First-principles data

- rhombohedral Y₂MgPdO₆ [No. 148]: r2SCAN shifted to the HSE06 gap real part of the refractive index at 589 nm with the electric field perpendicular to c 2.30, refractive index at 589 nm for light polarized along c 2.29
- monoclinic Li₄FeAlO₆ [No. 5]: r2SCAN+U electron density-of-states effective mass 17 m₀, conduction band effective density of states Nc at room temperature 1.8e+21 cm⁻³, energy separation to the next conduction band of the same spin 0.03 eV, hole eff. mass 2.3 m₀, valence-band density-of-states effective mass 2.8 m₀, Nv at room temperature 1.2e+20 cm⁻³
- orthorhombic BaH₂TeO₂F₄ [No. 31]: r²SCAN electron m* (∥ a) 1.8 m₀, effective mass of electrons along the crystallographic c axis 2.5 m₀, effective mass of electrons along the crystallographic b axis 14 m₀
- Co2FeAl [P4/mmm]: r²SCAN volume-normalized absorption cross section of a small nanosphere in water (400–700 nm) 12 μm²/μm³, volume-normalized absorption cross section of a small nanosphere in water (700–1350 nm) 6.6 μm²/μm³
- tetragonal LuHfH₄ [No. 123]: r²SCAN magnitude of the Hf quadrupole coupling constant 6.35 MHz, highest Hf NQR frequency 1.36 MHz, electric field gradient (EFG) Vzz at hydrogen nuclei -0.15 ×10²¹ V/m², (Vxx − Vyy)/Vzz at the H site 0.94, magnitude of the H quadrupole coupling constant 0.010 MHz, highest H NQR frequency 0.010 MHz
- orthorhombic Pt₂VGe [No. 51]: r²SCAN nearest-neighbour bond length d(Pt–Ge) 2.51 Å, nearest-neighbour bond length d(V–Ge) 2.63 Å
- tetragonal Hf₉In₂Ga [No. 123]: r²SCAN hafnium 5d occupation number per atom 3.1, barycentre of the filled part of the Hf 5d band referenced to the Fermi energy -1.66 eV, indium 5s occupation number per atom 1.0, barycentre of the filled part of the In 5s band referenced to the Fermi energy -6.60 eV, indium 5p occupation number per atom 2.5, barycentre of the filled part of the In 5p band referenced to the Fermi energy -2.78 eV
- triclinic C₈H₈Ag₂N₄O₅S [No. 2]: r2SCAN+rVV10 mean atoms-in-molecules (AIM) basin volume for Ag 20.2 Å³, mean atoms-in-molecules (AIM) basin volume for C 9.6 Å³, mean atoms-in-molecules (AIM) basin volume for O 15.8 Å³, mean atoms-in-molecules (AIM) basin volume for N 11.7 Å³, mean atoms-in-molecules (AIM) basin volume for H 3.9 Å³, mean atoms-in-molecules (AIM) basin volume for S 3.5 Å³
- monoclinic InWO₄F [No. 12]: r2SCAN shifted to the HSE06 gap index of refraction at 6° to the a-axis for a wavelength of 589 nm 1.74, 589 nm index of refraction with vibration direction nearly normal to (001) 1.75, refractive index at 589 nm for light polarized along b 1.77
- rhombohedral K₄MnSc₃Te₈ [No. 166]: r2SCAN+rVV10 partial DOS of Mn 3d states at EF per eV and Mn atom 0.35, partial DOS of Sc 3d states at EF per eV and Sc atom 0.065, partial DOS of Te 5s states at EF per eV and Te atom 0.004, partial DOS of Te 5p states at EF per eV and Te atom 0.31
- VO2 [Cc]: r2SCAN+U hole effective mass along the b axis 3.0 m₀, effective mass of holes at 17° to the a-axis 4.5 m₀, m* of holes at 17° from the normal to (001) 17 m₀
- tetragonal Ta₄GeSi [No. 124]: r²SCAN ε1 at 633 nm 7.0, imaginary relative permittivity (2nk) at 633 nm 21
- rhombohedral CsIn₂AcI₆ [No. 146]: r2SCAN+rVV10 energy above the convex hull 98 meV atom⁻¹, E_coh 3.09 eV per atom, mass density 4.47 g/cm3, E_form (SOC) -1.205 eV per atom
- orthorhombic HoYSe₂Br₂ [No. 25]: HSE06 (remark: 4f levels left out) calculated minimum direct energy gap 3.19 eV
- TaNbFe [Ima2]: r²SCAN first-neighbor distance r(Fe–Fe) 2.48 Å, nearest-neighbour bond length d(Nb–Fe) 2.63 Å, nearest-neighbour bond length d(Ta–Fe) 2.63 Å
- orthorhombic Zr₃Co₂Ir [No. 65], Mössbauer signal from 193Ir nuclei: r²SCAN isomer shift (IS) at the Ir site relative to Ir metal 1.96 mm/s
- orthorhombic Ba₂Pd₅Cu₅ [No. 47]: r²SCAN resistivity–mean free path product along the worst axis 20.4 ×10⁻¹⁶ Ω m²
- monoclinic BaRh₂Sn₂ [No. 14], Mössbauer signal from 119Sn nuclei: r²SCAN average isomer shift relative to CaSnO₃ or SnO₂ 1.85 mm/s
- K2Mn(SeO3)2 [R-3m]: r2SCAN+U modulus of rigidity 25.5 GPa, tensile modulus 66.1 GPa, Poisson's ratio (μ) 0.30, mass density 3.78 g/cm3, bulk modulus 52.3 GPa, universal anisotropy index A^U 1.5
- rhombohedral EuAl₂As₂O₇ [No. 155]: r²SCAN arsenic 4s occupation number per atom 1.3, mean energy of the filled arsenic 4s states measured from the valence band edge -10.50 eV, arsenic 4p occupation number per atom 1.7, mean energy of the filled arsenic 4p states measured from the valence band edge -7.37 eV, oxygen 2p occupation number per atom 4.8, mean energy of the filled oxygen 2p states measured from the valence band edge -6.55 eV
- monoclinic Hg₃O(AsO₄) [No. 14]: r2SCAN shifted to the HSE06 gap calculated absorption onset energy minus bandgap 0.11 eV, threshold energy for direct absorption of 10 per micrometer 2.94 eV, direct optical absorption coefficient α at λ = 589 nm 0.00 per μm, η_max of an ideal 0.5 μm thick solar cell (direct transitions only) 7.8 %
- rhombohedral GdSb₅O₁₂ [No. 166]: r²SCAN m(Gd) 6.95 Bohr magnetons
- hexagonal RbLuSe₂ [No. 194]: r2SCAN with spin–orbit coupling spin splitting of the valence band 0.00 meV, valence-band spin-splitting coefficient α 0.00 eV Å, conduction-band spin splitting 0.00 meV, spin-splitting parameter α of the conduction band 0.00 eV Å
- monoclinic ZnNbF₆ [No. 12]: r²SCAN volume 14.5 Å³/atom